Computed values

We ran TM on Ni₂Mo₃ (C2/m, #12) and found that its electronic density of states near the Fermi level (within about 0.2 eV) is 0.519 states/eV per atom.
We ran SOGGA on In₄NAs₃ (Pmm2, #25) and found that its electronic density of states near the Fermi level (within about 0.2 eV) is 0.053 states/eV per atom.
We ran r²SCAN+D3(BJ) on TiMoS2Te2 (P3m1) (+3% shear strain between [11-20] and [0001]) and found that its electronic density of states near the Fermi level (within about 0.2 eV) is 0.247 states/eV per atom, its E_strained − E_unstrained is 0.646 meV per atom and its shear stress is 0.286 GPa.
When In₃Cu₃NbTa (P4mm, #99) is calculated with r²SCAN, the electronic density of states near the Fermi level (within about 0.2 eV) is 0.478 states/eV per atom.
We ran HSE06 on AgZrIn (P6₃/mmc, #194) and found that its electronic density of states near the Fermi level (within about 0.2 eV) is 0.576 states/eV per atom, its G_H is 54.48 GPa, its Hill-averaged Young's modulus is 138.7 GPa, its elastic stiffness coefficient c11 is 195.8 GPa, its elastic stiffness coefficient c12 is 71.17 GPa and its elastic stiffness coefficient c13 is 59.93 GPa.
When SnCo₈ (I4/mmm, #139) is calculated with AM05, the electronic density of states near the Fermi level (within about 0.2 eV) is 1.072 states/eV per atom, the spin polarisation of the electronic states near the Fermi level is -59.06 % and the highest spin moment of any atom is 1.491 μB.
When InMoZr₂ (P4/mmm, #123) is calculated with GGA-PBEsol, the electronic density of states near the Fermi level (within about 0.2 eV) is 0.624 states/eV per atom, the Fermi-surface average of v_F is 3.833 10⁵ m/s, the G_H is 47.11 GPa, the Hill-averaged Young's modulus is 125.8 GPa, the elastic stiffness coefficient c11 is 210.1 GPa and the elastic stiffness coefficient c12 is 97.41 GPa.
When SrZnAg (P-6m2) (on the lattice of SrAuAg) is calculated with mBEEF, the electronic density of states near the Fermi level (within about 0.2 eV) is 0.616 states/eV per atom.
When rhombohedral trinickel diselenide is calculated with HSE06, the electronic density of states near the Fermi level (within about 0.2 eV) is 0.329 states/eV per atom.
We ran HSE06 on Sn₂Ni₂ScLa (P-3m1, #164) (+2.25% shear deformation between [11-20] and [0001]) and found that its electronic density of states near the Fermi level (within about 0.2 eV) is 0.317 states/eV per atom, its E_strained − E_unstrained is 1.556 meV per atom and its shear stress is 1.078 GPa.
We ran HSEsol on NiRuAl2 (I-4m2) and found that its electronic density of states near the Fermi level (within about 0.2 eV) is 0.487 states/eV per atom and its Fermi-surface average of v_F is 3.024 10⁵ m/s.
We ran HISS on ZnNiLu₂ (Amm2, #38) and found that its electronic density of states near the Fermi level (within about 0.2 eV) is 0.571 states/eV per atom and its Fermi-surface average of v_F is 4.313 10⁵ m/s.
We ran r²SCAN+SOC on Rh3Sn (I4/mmm) and found that its electronic density of states near the Fermi level (within about 0.2 eV) is 1.266 states/eV per atom and its Fermi-surface average of v_F is 2.025 10⁵ m/s.
When Sn₂AgNi₂Pd (Cmmm, #65) is calculated with AM05, the electronic density of states near the Fermi level (within about 0.2 eV) is 0.497 states/eV per atom.
We ran HSE06 on IrY₃Mg₃Si₂ (P-62m, #189) and found that its electronic density of states near the Fermi level (within about 0.2 eV) is 0.380 states/eV per atom.
We ran r²SCAN on Ru₃Zr₅ (P4/mmm, #123) (uniaxially strained by -2.25% along [110]) and found that its electronic density of states near the Fermi level (within about 0.2 eV) is 0.640 states/eV per atom, its E_strained − E_unstrained is 4.676 meV per atom and its uniaxial tensile stress (negative in compression) is -3.590 GPa.